Computed values

1. Sr$_{2}$Pd$_{3}$O$_{8}$ [C2/m]: DFT (r2SCAN) mean phonon frequency ⟨ω⟩ for Sr atoms 148 cm⁻¹, mean phonon frequency ⟨ω⟩ for Pd atoms 259 cm⁻¹, mean phonon frequency ⟨ω⟩ for O atoms 448 cm⁻¹